{"formula": "MgHfCl6", "sg": "P-31c, No. 163", "xc": "r2SCAN+U+rVV10", "lattice thermal conductivity along the most conductive direction at room temperature (dispersion-corrected r2SCAN+U) [W/mK]": 2.5}